| crystal | system | theory | remark | result |
|---|---|---|---|---|
| splitting of surface-bound SiF2I2 into surface-bound SiFI2 and one fluorine adatom on the molybdenum/silicon-terminated (110) face of tetragonal MoSi2 | - | optB88-vdW//rev-vdW-DF2 | the same calculation in rev-vdW-DF2 missed its lab check; the barrier may be too low, as DFT didn't follow the whole path | activation barrier from the adsorbed reactant 0.79 eV; energy of the transition state relative to the gas-phase reactant -1.40 eV |
| surface Al(C2H5)3 splitting into Al(C2H5)2 and C2H5, all adsorbed, on Al/Rh-terminated RhAl(110) precovered with 9.9 F per nm² | 1.01 nm² surface supercell | optB88-vdW//rev-vdW-DF2 | the same calculation in rev-vdW-DF2 missed its lab check on clean surfaces' barriers; the surface itself rearranges; the layer rearranges into a lower form than its reference; it may split as it lands; the layer has a lower arrangement that the search missed; counts from the reactant's rearranged layer; the top may be too high, as its layer is in a higher form than the reactant's; the search may have missed a lower arrangement of the layer; may include a further rebuilding of the surface | activation barrier from the adsorbed reactant 0.06 eV |
| surface Co(CO)3(NO) splitting into Co(CO)2(NO) and CO, all adsorbed, on Al/Co-terminated CoAl(110) precovered with 4.4 H per nm² | 0.91 nm² surface supercell | optB88-vdW//rev-vdW-DF2 | the same calculation in rev-vdW-DF2 missed its lab check on clean surfaces' barriers | activation barrier from the adsorbed reactant 0.31 eV; energy of the transition state relative to the gas-phase reactant -2.59 eV; energy of the transition state less that on the clean surface, both relative to the gas 0.06 eV |
| step AlCl3* → AlCl2* + Cl* on Cp-precovered NiAl(110) (Al/Ni termination, 3.7 Cp nm⁻²) | 1.64 nm² surface supercell | rev-vdW-DF2 | this method missed its lab check on clean surfaces' barriers; an adsorbed state may be short-lived; the saddle has no imaginary mode on a rigid slab | activation barrier from the adsorbed reactant 1.17 eV |